Computed values

r2SCAN predicts that YVSn [P4/nmm, No. 129] has a volume-specific absorption cross-section σ$_{abs}$/V of a small sphere in H₂O (400–700 nm) of 15 μm²/μm³ and a volume-specific absorption cross-section σ$_{abs}$/V of a small sphere in H₂O (700–1350 nm) of 5.6 μm²/μm³.
r2SCAN+rVV10 predicts that Y$_5$TeSe$_4$ [C2/m, No. 12] has a volume-specific absorption cross-section σ$_{abs}$/V of a small sphere in H₂O (400–700 nm) of 46 μm²/μm³ and a volume-specific absorption cross-section σ$_{abs}$/V of a small sphere in H₂O (700–1350 nm) of 7.0 μm²/μm³.
r2SCAN gives Ba2Ir2Si2B [C2/m] a volume-specific absorption cross-section σ$_{abs}$/V of a small sphere in H₂O (400–700 nm) of 16 μm²/μm³ and a volume-specific absorption cross-section σ$_{abs}$/V of a small sphere in H₂O (700–1350 nm) of 8.6 μm²/μm³.
r2SCAN gives LaPdGa$_4$ [Cmcm, No. 63] a volume-specific absorption cross-section σ$_{abs}$/V of a small sphere in H₂O (400–700 nm) of 15 μm²/μm³ and a volume-specific absorption cross-section σ$_{abs}$/V of a small sphere in H₂O (700–1350 nm) of 3.6 μm²/μm³.
r2SCAN predicts that Mg$_4$Pt$_2$In$_3$ [C2/m, No. 12] has a volume-specific absorption cross-section σ$_{abs}$/V of a small sphere in H₂O (400–700 nm) of 16 μm²/μm³ and a volume-specific absorption cross-section σ$_{abs}$/V of a small sphere in H₂O (700–1350 nm) of 3.9 μm²/μm³.
r2SCAN gives NiPt$_3$ [Pmmm, No. 47] a volume-specific absorption cross-section σ$_{abs}$/V of a small sphere in H₂O (400–700 nm) of 13 μm²/μm³ and a volume-specific absorption cross-section σ$_{abs}$/V of a small sphere in H₂O (700–1350 nm) of 2.7 μm²/μm³.
r2SCAN predicts that MgPd$_5$Se [P4/mmm, No. 123] has a volume-specific absorption cross-section σ$_{abs}$/V of a small sphere in H₂O (400–700 nm) of 18 μm²/μm³ and a volume-specific absorption cross-section σ$_{abs}$/V of a small sphere in H₂O (700–1350 nm) of 2.8 μm²/μm³.
r2SCAN gives VMnFeRu [F$\bar{4}$3m, No. 216] a volume-specific absorption cross-section σ$_{abs}$/V of a small sphere in H₂O (400–700 nm) of 8.9 μm²/μm³ and a volume-specific absorption cross-section σ$_{abs}$/V of a small sphere in H₂O (700–1350 nm) of 2.8 μm²/μm³.
r2SCAN predicts that ScRh$_4$Zn$_3$ [R$\bar{3}$m, No. 166] has a volume-specific absorption cross-section σ$_{abs}$/V of a small sphere in H₂O (400–700 nm) of 16 μm²/μm³ and a volume-specific absorption cross-section σ$_{abs}$/V of a small sphere in H₂O (700–1350 nm) of 7.0 μm²/μm³.
r2SCAN predicts that SrMg$_7$Ag$_5$ [Imm2, No. 44] has a volume-specific absorption cross-section σ$_{abs}$/V of a small sphere in H₂O (400–700 nm) of 24 μm²/μm³ and a volume-specific absorption cross-section σ$_{abs}$/V of a small sphere in H₂O (700–1350 nm) of 1.6 μm²/μm³.
r2SCAN predicts that MgFeGe [P4/nmm, No. 129] has a volume-specific absorption cross-section σ$_{abs}$/V of a small sphere in H₂O (400–700 nm) of 17 μm²/μm³ and a volume-specific absorption cross-section σ$_{abs}$/V of a small sphere in H₂O (700–1350 nm) of 6.8 μm²/μm³.
r2SCAN gives Y2Ni3CuP4 [P-4m2] a volume-specific absorption cross-section σ$_{abs}$/V of a small sphere in H₂O (400–700 nm) of 15 μm²/μm³ and a volume-specific absorption cross-section σ$_{abs}$/V of a small sphere in H₂O (700–1350 nm) of 6.8 μm²/μm³.